Computed values

| compound | space group | system | theory | remark | smallest-magnitude principal value of the ²⁹Si hyperfine tensor [MHz] | intermediate-magnitude principal value of the ²⁹Si hyperfine tensor [MHz] | ²⁹Si principal hyperfine coupling constant of largest magnitude [MHz] |
|---|---|---|---|---|---|---|---|
| c-silicon | - | nearest-neighbor S_Si–O_i pair, charge +1, spin 1/2, about C1 symmetry, nucleus: Si with 4 Si at 2.35 to 2.36 Å, 5.75 Å from the atom with the most spin | HSE06 hybrid DFT | the isotropic part lacks core polarization | -25.6 | -26.1 | -31.7 |
| 4H-silicon carbide | - | Ga_Si, 4H polytype, charge 0, spin 1/2, on the hexagonal site of Si, about C1 symmetry, nucleus: Si with 4 C at 1.87 to 1.90 Å, 4.86 Å from the atom with the most spin | HSE06 hybrid DFT | rough, as it's sensitive to the k-mesh; the isotropic part lacks core polarization | 10.6 | 19.1 | 19.8 |
| beta-Si3N4 | P63/m | P on N's site, charge +1, spin 1/2, on the N site with 3 Si at a mean 1.73 Å, about C3h symmetry, nucleus: Si with 4 N at 1.72 to 1.73 Å, 4.38 Å from the atom with the most spin, mean of 6 alike | HSE06 hybrid DFT | this charge is never the stable one; the isotropic part lacks core polarization | -0.32 | -0.42 | -1.07 |
| zinc-blende Si0.5Ge0.5 | - | nearest-neighbor C_Si–H_i pair, an ordered alloy, charge 0, spin 1/2, about C3v symmetry, nucleus: Si with 4 Ge at 2.35 to 2.40 Å, 2.35 Å from the atom with the most spin, mean of 3 alike | HSE06 hybrid DFT | the isotropic part lacks core polarization | 13.3 | 14.4 | 16.1 |
| alpha-quartz silica | - | nearest-neighbor Mg_Si–H_i pair, charge 0, spin 1/2, about C1 symmetry, nucleus: Si with 4 O at 1.61 Å, 1.61 Å from the atom with the most spin | HSE06 hybrid DFT | the isotropic part lacks core polarization | 19.2 | 20.3 | 21.6 |
| Si2N2O | Cmc21 | Zn on Si's site, charge +1, spin 3/2, about C1 symmetry, nucleus: Si with 1 O at 1.61 Å and 3 N at 1.70 to 1.75 Å, 3.36 Å from the atom with the most spin, mean of 3 alike | HSE06 hybrid DFT | not fully relaxed; the isotropic part lacks core polarization | 9.07 | 9.28 | 9.56 |